1. diamond cubic Si in Fd-3m, Sn on Si's site next to interstitial C, charge -1, spin 1/2, about Cs symmetry, nucleus: Si with 1 C at 1.79 Å, 2 Si at 2.31 Å and 1 Sn at 2.62 Å, 2.67 Å from the atom with the most spin: DD-PBE0 on HSE06 geometries (remark: probably depends on the cell's size) net spin on the atom (in its Voronoi cell) 0.029 electrons